DFT-PBEsol predicts that Si at the Σ11 (113)[1-10] symmetric tilt grain boundary in fcc Cu (1.18 solute atoms per nm²) (remark: the same calculation in r2SCAN missed its lab check) has a ΔE_seg of the lowest-energy segregation site vs. the most stable bulk Cu site (negative = favourable) of -0.09 eV.